Simulation summary

CoCrF6 [No. 148]; DFT (LDA); DOS within ~0.2 eV of E_F: 0.797 states/eV per atom; spin polarisation near the Fermi level: -100 %; maximum atom-resolved spin moment: 2.808 Bohr magnetons
Y4Zn3Ga [No. 166], +2.4% [1-100] uniaxial strain; DFT (LDA); DOS within ~0.2 eV of E_F: 0.966 states/eV per atom
Mg6SnAl [No. 123], same cell size and shape as Mg6GaAl; PBEsol+D3(BJ); DOS within ~0.2 eV of E_F: 0.411 states/eV per atom
Co4PdNi [No. 187]; DFT-PBEsol; DOS within ~0.2 eV of E_F: 0.794 states/eV per atom; spin polarisation near the Fermi level: -59.24 %; VRH shear modulus G: 107.5 GPa; Hill Young's modulus E_H: 278.7 GPa; elastic modulus C11: 389.1 GPa; elastic modulus C12: 162.3 GPa